First-principles data

Task: estimate the DFT-r2SCAN result for Cu5Pd5La2 (Pmmm).
Answer: states at the Fermi level 0.31 per eV per atom

Q: What does DFT-r2SCAN give for Ir2Y3Ge2 (Pbcm)?
A: The volume is 20.9 Å³ per atom.

Q: What does DFT-r2SCAN give for ordered MgTa0.25Nb0.75N2 (R-3m) (remark: metallic, and in good metals electrons carry most of the heat)?
A: The bulk over shear modulus is 1.45, the longitudinal sound speed is 8.11 km/s, the transverse sound speed is 4.86 km/s, the mean sound speed is 5.38 km/s, the Debye temperature is 733 K and the minimum lattice thermal conductivity is 2.1 W/(m K).

Task: estimate the DFT-r2SCAN result for FeBi4S7 (C2/m).
Answer: hole mass (along b) 9.5 m_e

Task: estimate the DFT-r2SCAN result for Cu2PdMg3Y3 (P-62m).
Answer: states at the Fermi level 0.97 per eV per atom

Q: What does DFT-r2SCAN give for Zn2AgF6 (C2/m)?
A: The energy above hull is 44 meV/atom, the cohesive energy is 3.36 eV/atom and the density is 5.18 g/cm³.

Task: estimate the r2SCAN+rVV10 result for Ir2InTe3 (P-3m1).
Answer: plasma frequency 3.17 eV, rms Fermi velocity 3.96 ×10⁵ m/s, resistivity times mean free path 21.1 ×10⁻¹⁶ Ω m², lowest plasma frequency 2.54 eV, highest plasma frequency 3.45 eV and resistivity times mean free path along best axis 18.5 ×10⁻¹⁶ Ω m²

Q: What does r2SCAN+U give for NaUBr5 (C2/c)?
A: The theoretical band gap is 1.89 eV.

Task: estimate the DFT-r2SCAN result for OsLiF6 (R-3).
Answer: sizes of spin moments (with spin-orbit coupling, Os) 1.37 μB

Task: estimate the DFT-r2SCAN result for CoRaIO6 (P312).
Answer: electron effective mass 2.40 electron masses

Q: What does DFT-r2SCAN give for Ag2Ni4Si7 (C2/m)?
A: The reflectance (450 nm) is 49 %, the reflectance (550 nm) is 53 %, the reflectance (633 nm) is 50 % and the reflectance (650 nm) is 50 %.

Q: What does DFT-r2SCAN give for CaTi2Rh3 (P4/mmm)?
A: The absorption of a small sphere in water (400 to 700 nm) is 11 μm²/μm³ and the absorption of a small sphere in water (700 to 1350 nm) is 5.9 μm²/μm³.

Q: What does r2SCAN + SOC give for ZnYCsTe3 (Cmcm)?
A: The valence spin splitting is 0.00 meV, the valence spin splitting coefficient α is 0.00 eV Å, the conduction spin splitting is 0.00 meV and the conduction spin splitting coefficient α is 0.00 eV Å.

Q: What does DFT-r2SCAN give for NiCoLaGe2 (I-4m2)?
A: The magnetic moment is 0.33 μB per atom.

Q: What does r2SCAN+rVV10 give for InSn4Te5 (R-3m)?
A: The reflectance (450 nm) is 66 %, the reflectance (550 nm) is 74 %, the reflectance (633 nm) is 73 % and the reflectance (650 nm) is 73 %.

Task: estimate the r2SCAN+rVV10 result for C4H6ClN3O5 (Pca21).
Answer: electrons per atom (filled shells, C 2p) 2.4, band centre from the valence band top (filled shells, C 2p) -5.63 eV, electrons per atom (filled shells, H 1s) 0.5, band centre from the valence band top (filled shells, H 1s) -7.09 eV, electrons per atom (filled shells, O 2p) 4.7 and band centre from the valence band top (filled shells, O 2p) -3.04 eV

Q: What does r2SCAN+rVV10 shifted to the HSE06 gap give for C15H18O2S (P21)?
A: The refractive index at long wavelengths is 1.73, the electronic permittivity is 3.00, the refractive index at 589 nm is 1.77, the birefringence at long wavelengths is 0.202, the birefringence at 589 nm is 0.237 and the Abbe number is 24.

Q: What does r2SCAN + SOC give for half-Heusler BiPdLa?
A: The valence split off energy is 0.87 eV, the valence spin splitting is 0.00 meV and the conduction spin splitting is 34 meV.

Q: What does r2SCAN+rVV10 give for Ga2TeSeS (Cc)?
A: The mean Bader charge (Ga) is 1.03 e, the mean Bader charge (Te) is -0.41 e, the mean Bader charge (Se) is -0.73 e and the mean Bader charge (S) is -0.91 e.

Task: estimate the DFT-r2SCAN result for Hf4InC2Bi (P-6m2).
Answer: resistivity times mean free path along worst axis 89.1 ×10⁻¹⁶ Ω m²

Task: estimate the DFT-r2SCAN result for In2ZnSc3 (P4/mmm).
Answer: field gradient Vzz (Zn) 2.97 ×10²¹ V/m², field gradient's asymmetry (Zn) 0.00, quadrupole coupling size (Zn) 8.76 MHz, highest NQR line (Zn) 2.63 MHz, field gradient Vzz (In) -6.44 ×10²¹ V/m² and field gradient's asymmetry (In) 0.00

Task: estimate the r2SCAN+rVV10 result for La4C2Cl5 (Immm).
Answer: states at the Fermi level 0.19 per eV per atom

Task: estimate the DFT-r2SCAN result for Zn3Zr4Y2N3 (C2/c).
Answer: theoretical band gap 0.00 eV

Task: estimate the r2SCAN+rVV10 result for the 121Sb Mössbauer spectrum of Ge13Sb13Te32 (P1).
Answer: mean isomer shift against InSb -5.10 mm/s